Computed values

rVV10 run on ZrTa2MoS8 in Pmm2, orthorhombic, neutral sulfur-site vacancy (next to 1 Ta and 2 Zr), vs. pure elements, 24 atoms/cell finished: formation energy = 2.42 eV
r²SCAN run on Y6RuI10 in P-1, triclinic, neutral iodine self-interstitial, vs. pure elements, 34 atoms/cell (remark: doubtful: the cell isn't fully relaxed) finished: formation energy = -0.80 eV